DFT results

- Cl6 Mg2 Zn1 [C2/m]: PET-OMat-S+D3(BJ) (machine-learned potential) (remark: without LO-TO splitting) highest zone-center phonon 345 cm⁻¹
- WC-type MoN [P-6m2], (11-20) facet, 4.3 Å film: PBEsol density of states within about 0.2 eV of the Fermi level 0.739 states/eV per atom
- Cr2 O4 Zn1 [I41/amd], F-on-O substitution (F_O), 1 in 16: PBE substitution energy 1.16 eV
- Pb6 S5 Se1 [C2/m]: PBEsol volume 26.2 Å³ per atom
- Ge1 Hf1 O4 [I-4m2], (100) facet, 7.7 Å film: HSE06@PBE calculated smallest direct gap 4.801 eV
- Al2 Ga2 Ge1 Pd1 [R3m], neutral antisite Ga on the Al sublattice (Ga_Al) (10-fold site), 24-atom cell: PBEsol mean outward shift of the defect site's first shell of neighbours 0.007 Å, largest shift of a host atom 0.029 Å
- SnTe2 [Pa-3], (001) surface, 11.2 Å film: PBEsol density of states within about 0.2 eV of the Fermi level 0.365 states/eV per atom
- TiMoSe4 [P-6m2], Nb substituting for Ti, 25% Nb: r2SCAN+D3(BJ) lattice constant a 3.382 Å, lattice constant c 12.86 Å, mean distance from the doped site to its 6 nearest neighbours 2.565 Å, change in volume per atom 0.120 %
- ZrO2 [P42/nmc], (100) surface, 3.6 Å film: PBE electron affinity 2.65 eV; vs experiment: ZrO2 (phase not stated): electron affinity 2.5 eV
- C49 TiSi2 [Cmcm], (001) surface, 5.3 Å film: PW91 calculated band gap 0.00 eV; vs experiment: bulk TiSi2 (C49, Cmcm): band gap 0 eV (metallic, no gap)
- alpha-SnS [Pnma], (010) surface, 8.1 Å film: LDA electron affinity 4.28 eV; vs experiment: SnS (Pnma): electron affinity 3.65 eV (single crystal, 300 K, XPS and IPES)
- η-AuSn4 [Ccce], (001) facet, 13.1 Å film: PBEsol work function 4.30 eV
- hexagonal Y2O2S, (11-20) facet, 5.7 Å film: HSE06@PBE calculated band gap 3.23 eV; vs experiment: bulk Y2O2S (P-3m1): band gap 4.7 eV
- Ge2 Mo1 O6 Si1, freestanding sheet: rVV10 (remark: doubtful: it includes the strain energy of another functional's geometry) energy of mixing from GeMoO3 and GeSiO3 as such sheets 127.4 meV/atom
- In1 N3 Sc2 [P-3m1]: HSE06 calculated band gap 2.16 eV
- AlGaN2 [P3m1], (11-20) surface, 4.8 Å film: HSE06@PBE calculated smallest direct gap 2.716 eV